Calculated properties

At the r2SCAN+U level, NiHfO3 in R-3 shows a net magnetic moment μ of 0.00 μ_B/atom.
According to r2SCAN meta-GGA, ErCoO3 in Pnma (remark: 4f moments left out) has a net magnetic moment μ of 0.00 μ_B/atom.
According to r2SCAN meta-GGA, T′-phase lanthanum cuprate has a net magnetic moment μ of 0.00 μ_B/atom.
At the r2SCAN meta-GGA level, AgTcO4 in I-42m shows a net magnetic moment μ of 0.00 μ_B/atom.
According to r2SCAN meta-GGA, Mg₄BaGeAs₂ in P4/mmm has a net magnetic moment μ of 0.00 μ_B/atom.
According to r2SCAN meta-GGA, RuGdGe in Pnma has a net magnetic moment μ of 2.44 μ_B/atom.
According to r2SCAN+rVV10, CdHg₄O₄ in C2/m has a net magnetic moment μ of 0.00 μ_B/atom.
At the r2SCAN+rVV10 level, PtI₃Br in Cc shows a net magnetic moment μ of 0.00 μ_B/atom.
According to r2SCAN meta-GGA, Sn₅Y₂ in Pmmn has a net magnetic moment μ of 0.00 μ_B/atom.
According to r2SCAN+rVV10, K2NiF4-type K2CoF4 in I4/mmm has a net magnetic moment μ of 0.00 μ_B/atom.
According to DFT (PBE), TiO₂ (titanium dioxide) in Pnma has a net magnetic moment μ of 0.00 μ_B/atom.
At the r2SCAN meta-GGA level, Co₂ScAs in Fm-3m shows a net magnetic moment μ of 0.50 μ_B/atom.
At the r2SCAN meta-GGA level, Mn₂PaP₂ in Pnma shows a net magnetic moment μ of 0.00 μ_B/atom.
At the r2SCAN+D4 level, NbSeCl₃ in P2/c shows a net magnetic moment μ of 0.00 μ_B/atom.
According to r2SCAN meta-GGA, NiVSb₂ in Pmma has a net magnetic moment μ of 0.00 μ_B/atom.
According to r2SCAN meta-GGA, InPd₄ in I4/m has a net magnetic moment μ of 0.00 μ_B/atom.
According to r2SCAN+rVV10, C₂₀Sb₃O₂F₅ in P1 has a net magnetic moment μ of 0.00 μ_B/atom.
According to r2SCAN+rVV10, CuTlO₂ in Cmcm has a net magnetic moment μ of 0.00 μ_B/atom.
According to r2SCAN meta-GGA, cubic TaBiBa₂O₆ has a net magnetic moment μ of 0.00 μ_B/atom.
At the DFT (PBE) level, Co₂HoSi₂ in I4/mmm (remark: 4f moments left out) shows a net magnetic moment μ of 0.00 μ_B/atom.
At the r2SCAN meta-GGA level, Ba₃(BO₃)₂ (barium orthoborate) in Cmc2₁ shows a net magnetic moment μ of 0.00 μ_B/atom.
At the r2SCAN meta-GGA level, GdTlS₂ in R-3m shows a net magnetic moment μ of 0.00 μ_B/atom.
According to r2SCAN+U, Cs2NaMnBr6 in C2/m (remark: the magnetic order is undecided) has a net magnetic moment μ of 0.40 μ_B/atom.
According to r2SCAN meta-GGA, TaZrO₃F₃ in R3 has a net magnetic moment μ of 0.00 μ_B/atom.